thermal ALD of Rh on Rh(111) from Rh(acac)3, then O2, then H2, doses: 10 Pa for 2 s then 100 Pa for 10 s then 100 Pa for 10 s, with 5 s purges, acac: acetylacetonate by a mean-field microkinetic model on r2SCAN+rVV10//rev-vdW-DF2 (worse than guessing on published processes) (remark: this model missed its lab check; the model has no sink for the precursor's carbon, so any that stays limits growth; the slab's lower magnetic state isn't used; self-limited growth) -> net Rh GPC at 200 °C 0.81 atoms/nm², net Rh GPC at 300 °C 0.88 atoms/nm², net Rh GPC at 400 °C 0.81 atoms/nm²